{"compound": "Zr₃N₂", "space_group": "R3̄c", "method": "r2SCAN", "L*": 70, "a*": 5, "b* value": 0.00, "C*ab": 5}
{"compound": "C₂₀H₁₄F₂O₃", "space_group": "P1̄", "method": "r²SCAN+rVV10", "mh* (16° from a) [m_e]": 14, "effective mass of holes at an angle of 20° to [11̄1] [m_e]": 24, "effective mass of holes at an angle of 7° to [111] [m_e]": 33}